At the r²SCAN+rVV10 level, the reaction C6H4N3* + H2 → benzotriazole + H* at a full inhibitor layer of benzotriazole (bound by benzotriazole + OH* → C6H4N3* + H2O; 3.6 per nm²) on a-Al2O3 slab with 7.2 surface OH per nm² (1.11 nm² of surface per supercell) (remark: one patch of a glass that a learned potential made; other bonds change too; the slab has a lower form) shows a dTS(H–N) of the bond formed in the reaction of 1.26 Å, a dTS(H–Al) of the bond formed in the reaction of 1.79 Å, a H-H separation in the transition state, bond broken in the reaction of 1.03 Å, a dTS(N–Al) of the bond cleaved in the reaction of 2.02 Å, a lower bound on the imaginary frequency of the transition state of 884 cm-1 and a zero-point energy correction to the transition-state energy relative to the separated reactants of 0.16 eV.
According to r²SCAN+rVV10, the reaction C6H6N* + H2O → aniline + OH* at a full inhibitor layer of aniline (bound by aniline + OH* → C6H6N* + H2O; 2.7 per nm²) on amorphous TiO2 with 4.1 OH per nm² (1.46 nm² cell) (remark: one patch of a glass that a learned potential made) has a dTS(H–N) of the bond formed in the reaction of 1.39 Å, a dTS(O–Ti) of the bond formed in the reaction of 2.17 Å, a dTS(O–H) of the bond cleaved in the reaction of 1.12 Å, a dTS(N–Ti) of the bond cleaved in the reaction of 2.16 Å, a lower bound on the imaginary frequency of the transition state of 671 cm-1 and a zero-point energy correction to the transition-state energy relative to the separated reactants of 0.00 eV.
At the r²SCAN+rVV10 level, the reaction O-H* + SiMe3(NHSiMe3) → O-SiMe3* + SiMe3(NH2) (SiMe3(NHSiMe3) = hexamethyldisilazane) on methylated amorphous SiO2 (a model of SiOCH), with 2.8 Si-CH3 and 1.4 OH per nm² (1.45 nm² cell) (remark: one patch of a glass that a learned potential made; the slab may have a lower form) shows a dTS(H–N) of the bond formed in the reaction of 1.04 Å, a dTS(Si–O) of the bond formed in the reaction of 2.25 Å, a dTS(O–H) of the bond cleaved in the reaction of 1.72 Å, a dTS(Si–N) of the bond cleaved in the reaction of 1.89 Å, a lower bound on the imaginary frequency of the transition state of 112 cm-1 and a zero-point energy correction to the transition-state energy relative to the separated reactants of 0.11 eV.
According to r²SCAN+rVV10, the reaction O-H* + O-Hf(C5H5)(NMe2)2* → (O)2Hf(C5H5)(NMe2)* + HNMe2 (later ligand exchange; following O-H* + HfCp(NMe2)3 → O-Hf(C5H5)(NMe2)2* + HNMe2; the grafted Hf is bonded to one O and one OH of the surface) on hydroxylated hexagonal La2O3(0001) at a coverage of 10.0 OH per nm² (slab model with a 1.20 nm² lateral cell) has a d(H–N) at the TS (bond formed) of 1.25 Å, a d(Hf–O) at the TS (bond formed) of 3.06 Å, a TS bond length of the O–H bond that is cleaved of 1.28 Å, a TS bond length of the Hf–N bond that is cleaved of 2.34 Å and a lower bound on the imaginary frequency of the transition state of 880 cm-1.